DFT results

CuMoN2 in P6_3/mmc | DFT-r2SCAN | largest atomic moment 0.34 μB | magnetisation 0.21 T | size of the spin polarisation at Fermi level 29 % | lead of parallel spins over the best other order 8 meV per magnetic atom
Mn3Co6Ge2P in Cmcm | DFT-r2SCAN | largest atomic moment 3.31 μB | magnetisation 1.36 T | size of the spin polarisation at Fermi level 80 % | lead of parallel spins over the best other order 81 meV per magnetic atom
PrZn3MnN4 in P1 | DFT-r2SCAN (remark: 4f moments left out) | largest atomic moment 3.57 μB | magnetisation 0.00 T | lead of parallel spins over the best other order -95.6 meV per magnetic atom
Hf2V5Ni3 in P4/mmm | DFT-r2SCAN | largest atomic moment 1.43 μB | magnetisation 0.00 T | size of the spin polarisation at Fermi level 0.00 % | lead of parallel spins over the best other order -45 meV per magnetic atom
Zn2CrS4 in R3m | r²SCAN+rVV10 | largest atomic moment 2.63 μB | magnetisation 0.18 T | size of the spin polarisation at Fermi level 76 % | lead of parallel spins over the best other order 9 meV per magnetic atom
Sc3Mn3Al7Si5 in P63/mmc | DFT-r2SCAN | largest atomic moment 0.58 μB | magnetisation 0.00 T | size of the spin polarisation at Fermi level 0.00 % | lead of parallel spins over the best other order -6 meV per magnetic atom
Ni14O13F2 in P-3m1 | r²SCAN+U+rVV10 | largest atomic moment 1.69 μB | magnetisation 0.00 T | lead of parallel spins over the best other order -104 meV per magnetic atom
TiFe2Zn in Fm-3m | DFT-r2SCAN | largest atomic moment 2.75 μB | magnetisation 0.84 T | size of the spin polarisation at Fermi level 30 %
LiCr5As6 in Pnnm | DFT-r2SCAN | largest atomic moment 2.82 μB | magnetisation 0.00 T | size of the spin polarisation at Fermi level 0.00 % | lead of parallel spins over the best other order -8 meV per magnetic atom
Ti6AlSb in Pm-3 | DFT-r2SCAN | largest atomic moment 0.79 μB | magnetisation 0.58 T | size of the spin polarisation at Fermi level 0.00 % | lead of parallel spins over the best other order 7 meV per magnetic atom
Gd2MgO4 in P21/m | DFT-r2SCAN (remark: the magnetic order is undecided) | largest atomic moment 6.87 μB | magnetisation 0.00 T | lead of parallel spins over the best other order -3 meV per magnetic atom
CrVTe4 in Pnma | optB88-vdW | largest atomic moment 2.76 μB | magnetisation 0.00 T | size of the spin polarisation at Fermi level 0.00 % | lead of parallel spins over the best other order -8 meV per magnetic atom
Mn2NbAl in Fm-3m | DFT-r2SCAN | largest atomic moment 3.30 μB | magnetisation 1.01 T | size of the spin polarisation at Fermi level 2 % | lead of parallel spins over the best other order 120 meV per magnetic atom
MnAl2Ge2 in P-3m1 | DFT-r2SCAN | largest atomic moment 4.28 μB | magnetisation 0.00 T | size of the spin polarisation at Fermi level 0.00 % | lead of parallel spins over the best other order -48 meV per magnetic atom
NiCoIr2O6 in P2_1/m | r²SCAN+U | largest atomic moment 2.52 μB | magnetisation 0.00 T | lead of parallel spins over the best other order -49 meV per magnetic atom
CuMn4SbTe3 in Cm | r²SCAN+rVV10 | largest atomic moment 4.17 μB | magnetisation 0.00 T | lead of parallel spins over the best other order -330 meV per magnetic atom